Calculated properties

SrVF6 in #166
functional: r²SCAN
formation energy: -3.59 eV/atom